{"formula": "AlKSb2Sn", "sg": "P3m1", "case": "temperature: 300, bands: hse06, carriers: electrons, doping: 19", "xc": "r2SCAN's bands fitted to HSE06's (with spin-orbit coupling)", "band gap of the bands used, in HSE06 with spin-orbit coupling [eV]": 0.90}
{"formula": "Ge4Li4Nd3", "sg": "Immm", "xc": "r2SCAN", "mean linear thermal expansion at 300 K in the full quasi-harmonic approximation by r2SCAN [10⁻⁶/K]": 15.4, "share of the positive part of the expansion at 300 K that modes with a negative Grüneisen parameter cancel, by r2SCAN [%]": 0.00, "product of Young's modulus and the square of r2SCAN's mean linear expansion at 300 K [J/(m³ K²)]": 23.9}
{"formula": "C3Cr2Np2", "sg": "C2/m", "xc": "r2SCAN", "width of the hyperbolic range of photon energy [eV]": 0.00, "chroma C*": 4, "lightness L*": 78, "redness a*": 1, "yellowness b*": 4, "share of sunlight that a flat surface absorbs [%]": 44}
{"formula": "O8SiTe2", "sg": "P-1", "xc": "r2SCAN", "Debye mean of the sound speeds [km/s]": 4.62, "highest sound speed in any direction [km/s]": 8.12, "lowest sound speed in any direction [km/s]": 3.41, "acoustic impedance of a polycrystal [MRayl]": 33.4, "least lattice thermal conductivity at 300 K by Cahill's model [W/(m K)]": 1.28}
{"formula": "Ag2BaLaO4", "sg": "P4/mmm", "case": "(102)-oriented surface", "xc": "r2SCAN", "work function [eV]": 3.4}
{"formula": "Ca3Fe2O7", "sg": "P21", "xc": "r2SCAN, harmonic", "lowest optical phonon at Γ (negative if imaginary) by r2SCAN [cm⁻¹]": 97, "highest phonon at Γ without the LO shift by r2SCAN [cm⁻¹]": 609, "lowest phonon among the waves that double the cell (negative if imaginary) by r2SCAN [cm⁻¹]": 57, "most imaginary phonon (negative, or 0 if there is none) by r2SCAN [cm⁻¹]": 0, "top of the phonon spectrum by r2SCAN [cm⁻¹]": 617, "mean phonon frequency by r2SCAN [cm⁻¹]": 314}
{"formula": "CoLiO4Si", "sg": "Imma", "xc": "r2SCAN+U", "bulk modulus [GPa]": 188}
{"formula": "ThBeSi", "sg": "P63/mmc", "xc": "r2SCAN", "calculated band gap [eV]": 0.0}